## C (Fd-3m), interstitial F, neutral, 1 unpaired electron
r2SCAN meta-GGA results
remark: rough, as an atom is too loosely held to be harmonic
radial force constant of the shortest F–C pair: 35.7 eV/Å²
F–C stretching force constant for the 2nd nearest C atom: 9.3 eV/Å²
k_stretch(F–C) for the 3rd nearest C: 13.1 eV/Å²
radial spring constant between fluorine and the 4th to 5th closest carbon atoms: 13.6 eV/Å²

## non-crystalline In–Ga–Zn oxide with [In]:[Ga]:[Zn] = 3:1:1, O atom (bonded to 3 In and 1 Ga; 3.58 Å from the defect) at an O vacancy (charge 0; the missing O was bonded to 3 In; nearest metals In at 1.9 Å, In at 1.9 Å, In at 2.0 Å, Ga at 3.5 Å and In at 3.8 Å)
HSE06 on r²SCAN geometries results
remark: such values missed their lab check; a learned potential made the glass
¹⁷O C_Q: 2.58 MHz